First-principles data

* amorphous InGaZnO4 quenched at 270 K/ps, O atom (neighbours Ga at 1.86 Å (which has 4 O), In at 2.16 Å (5 O), Zn at 2.18 Å (4 O), In at 2.18 Å (4 O); 2.62 Å from the defect) at an O vacancy holding one H (charge +1; as H on metal; the missing O was bonded to 2 In and 1 Zn; nearest metals Zn at 1.9 Å, In at 2.1 Å, In at 2.3 Å, Ga at 3.2 Å and Ga at 3.3 Å): HSE06 on r²SCAN geometries (remark: such values missed their lab check; a learned potential made the glass) ¹⁷O quadrupolar coupling constant C_Q 3.04 MHz, quadrupolar asymmetry 0.51